{"compound": "tetragonal MgSSe4Zn4", "space_group": "I-4m2, No. 119", "method": "PBEsol", "theoretical minimum direct band gap [eV]": 1.564}